Task: estimate the HSE06+D3 result for an ultrathin sheet of Lu₂CCl₂ (space group No. 166) (2 layers).
Answer: calculated smallest direct gap 1.922 eV and hole mass (harmonic mean over directions) 0.727 m_e